Formula; Symmetry; Case; Method; Remark; Smallest-magnitude principal value of the ¹⁷O hyperfine tensor [MHz]; Intermediate-magnitude principal value of the ¹⁷O hyperfine tensor [MHz]; Largest-magnitude principal value of the ¹⁷O hyperfine tensor [MHz]; Core contribution to the ¹⁷O Fermi contact term [MHz]
alpha-quartz SiO2; P3221; Mg on Si's site, charge -1, spin 1/2, about C1 symmetry, nucleus: O with 1 Si at 1.57 Å and 1 Mg at 1.88 Å, 2.76 Å from the atom with the most spin; HSE06; HSE06, which gave the structure, may spread the hole too far; 3.60; 4.04; -74.8; 21.8